SevenNet-0 (machine-learned potential) gives CsRbBi2F8 (P2/m) (remark: doubtful: the cell and its end members may not have kept one structure) an alloy formation enthalpy from the R-3m parent compounds RbBiF4 and CsBiF4 of 1.289 meV per atom.